Computed values

r2SCAN meta-GGA run on ZrSe2 in Fm-3m (remark: doubtful) finished: density of electronic states g(E) within roughly 0.2 eV on either side of the Fermi level = 0.272 states/eV per atom
rev-vdW-DF2 run on Ge3C in P3m1, +1.12% shear deformation between [11-20] and [1-100] finished: density of electronic states g(E) within roughly 0.2 eV on either side of the Fermi level = 0.113 states/eV per atom, strain energy per atom = 0.347 meV/atom, stress in shear = 0.558 GPa